Calculated properties

Formula, Space group, Case, Method, Remark, Result, lab value
WMoSe3Te, -, "freestanding sheet, +1.5% uniaxial strain along the shortest lattice vector", Stillinger-Weber (force field), -, "E(ε) − E(0) 2.381 meV/atom; σ2D (uniaxial, tensile positive) 1.549 N/m", -
Pb2V2O7, #227, -, PBEsol, doubtful: it includes the strain energy of another functional's geometry, enthalpy of formation -1.86 eV/atom, Pb2V2O7 (P21/c): formation enthalpy -2133 kJ/mol (298 K)